formula	system	functional	remark	result
adsorbed magnesium cluster of 6 atoms on clean GaAs(110)	most stable configuration found, no reaction with the surface	HSE06+D3(BJ)//r2SCAN+rVV10	the same calculation in r2SCAN+rVV10 missed its lab check; the flat form isn't level	cluster binding energy per atom vs. separated adatoms on the surface (positive = bound) 0.12 eV; Eb = (E_slab + n E_atom − E_cluster/slab)/n 1.73 eV
Ge-H bond oxidation by aqueous ClO⁻ (SiGe cluster model GeH(SiH3)2-H)	oxidation by a one-step mechanism, 1 mol dm⁻³ etchant, 3 explicit water molecules added	PBE0-D3(BJ)/SMD//B3LYP-D4	this method missed its lab check; the change with temperature is unreliable; B3LYP-D4 and ωB97M-V disagree, so the saddle may be misplaced; only the oxidant's O transfer was searched, and its Cl transfer may be much faster; ωB97M-V's barriers for Ge and SiGe are far above those from measured etch rates	log10 of the Eyring rate constant per bond (s⁻¹) at 80 °C and 1 M etchant -3.7
missing O atom near the interface of amorphous HfO2 with amorphous SiO2, atomistic model 2	1.2 Å into the amorphous SiO2 from interface 1, total charge 0, reaction: Si-Si + HF → Si-F + H-Si	r2SCAN+rVV10	one path at one site in one model; an end point may not be fully relaxed; may include a change elsewhere in the stack; the reactants have a lower arrangement; not checked against measurements	initial-state energy relative to the isolated neutral site and gas-phase HF -0.55 eV
amorphous SiO2 with 4.1 OH per nm²	reaction O-H* + O-POCl2* → (O)2POCl* + HCl (later ligand exchange; following O-H* + POCl3 → O-POCl2* + HCl; the grafted P is bonded to one O of the surface), 1.45 nm² cell	ωB97M-V//r2SCAN+rVV10	not checked against measurements; one patch of a glass that a learned potential made	reaction energy ΔEr to the isolated products 0.23 eV; best-site reaction energy, products separated 0.13 eV; energy change of reaction up to the adsorbed products -0.02 eV; desorption energy of the gaseous product 0.24 eV
amorphous In-Ga-Zn oxide (In:Ga:Zn = 2:1:1)	O atom (bonded to 2 In and 1 Ga; 2.85 Å from the defect) at interstitial H (charge +1; as a hydroxyl; nearest metals Ga at 2.4 Å, Ga at 2.6 Å, Ga at 2.8 Å, In at 3.1 Å and Zn at 3.1 Å)	r2SCAN	not checked against measurements; a learned potential made the glass; without the cell's charged background, about 0.2 eV higher per unit of positive charge; with the core hole its sign may differ	initial-state ΔBE(O 1s) vs. the O mean in the defect-free film -0.33 eV; defect-induced initial-state shift in the O 1s binding energy of the same atom -0.01 eV
m-HfO2	V_{O}–N_{O} complex, 3-fold Hf-coordinated O site (mean distance 2.08 Å) and 3-fold Hf-coordinated O site (mean distance 2.08 Å), total magnetic moment 0 μB for q = +3 and 1 μB for q = +2, metastable configuration for q = +2	DD-r2SCAN	one charge is never the lowest (negative U)	configuration coordinate displacement ΔQ for the +3/+2 transition 3.63 amu^½ Å; maximum atomic displacement between charge states +3 and +2 0.22 Å
amorphous In-Ga-Zn-O (In:Ga:Zn = 1:4:1)	O atom (bonded to 3 In and 1 Ga at 2.00 to 2.30 Å), quenched, defect-free, sample ID 8	HSE06 on r2SCAN geometries	such values missed their lab check; a learned potential made the glass	¹⁷O quadrupolar coupling constant C_Q 3.48 MHz
gaseous Mn(EtCp)(OH)	name: (ethylcyclopentadienyl)(hydroxo)manganese	binary-encounter-Bethe (BEB) theory on Hartree-Fock orbitals with an ωB97M-V threshold	not checked against measurements; its ionization threshold is unsure	total ionization cross section at an incident electron energy of 50 eV 18.8 Å²; total ionization cross section at an incident electron energy of 70 eV 20.3 Å²; total ionization cross section at an incident electron energy of 100 eV 20.1 Å²; total ionization cross section at an incident electron energy of 200 eV 16.4 Å²; total ionization cross section at an incident electron energy of 500 eV 9.93 Å²; total ionization cross section at an incident electron energy of 1000 eV 6.10 Å²